Computed values

With LAK, we obtain for niobium(IV) oxide [C2/m] (+2.25% (001) biaxial strain) (remark: doubtful: the average over energy may be far from the value at the Fermi level itself, and can even change the other way) a DOS within ~0.4 eV of EF of 0.286 states/eV per atom.
With revPBE, we obtain for Nb₇TaN₈ [Fmm2] (remark: doubtful: the average over energy may be far from the value at the Fermi level itself, and can even change the other way) a DOS within ~0.4 eV of EF of 0.118 states/eV per atom.
Calculations on PtCrNa₄F₁₂ [R-3m] with GGA-PBE (remark: doubtful) yield a DOS within ~0.4 eV of EF of 0.220 states/eV per atom and a spin polarization around the Fermi energy of 95.16 %.
When unstrained Fe (γ, Fm-3m) is measured, the ordered moment is 0.7 μB (for Fe, neutron diffraction). With GGA-PBE, we obtain for Fe [I4/mmm] (+6.75% shear strain between [100] and [001]) a DOS within ~0.4 eV of EF of 1.300 states/eV per atom, a maximum spin magnetic moment on a single atom of 1.587 μB, a strain energy per atom of 24.87 meV/atom and a shearing stress of 11.07 GPa.
Calculations on Ta4WHf2C7 [Cm] with WC yield a DOS within ~0.4 eV of EF of 0.275 states/eV per atom.
Calculations on Ta4NiS8 [P-3m1] with DFT-LDA yield a DOS within ~0.4 eV of EF of 0.569 states/eV per atom.
Calculations on Sb₁₀Te₃ [R-3m] with PBE+D3(BJ) yield a DOS within ~0.4 eV of EF of 0.206 states/eV per atom.
Calculations on MoCr₂O₉ [Cmmm] with PW91 yield a DOS within ~0.4 eV of EF of 0.361 states/eV per atom.
Calculations on Ta₂I₂F₁₁ [C2] with r2SCAN+D3(BJ) yield a DOS within ~0.4 eV of EF of 0.155 states/eV per atom.
Calculations on HgAg₅ [P3m1] with GGA-PBE yield a DOS within ~0.4 eV of EF of 0.272 states/eV per atom.
With GGA-PBEsol, we obtain for Nb₃S₄ [P6₃/m] a DOS within ~0.4 eV of EF of 0.413 states/eV per atom, a G_Hill of 55.03 GPa, a Young's modulus (Voigt–Reuss–Hill average) of 140.2 GPa, an elastic tensor component C11 of 155.9 GPa, an elastic tensor component C12 of 49.85 GPa and an elastic tensor component C13 of 89.06 GPa.
Calculations on Hf₄S₅SeTe₂ [P3m1] with rev-vdW-DF2 yield a DOS within ~0.4 eV of EF of 0.404 states/eV per atom.